DFT results

We ran r²SCAN on TiPb2O3F2 (space group P4/nmm) (remark: doubtful: two programs disagree under PBEsol) and found that its hole mass (harmonic mean over directions) is 1.470 m_e.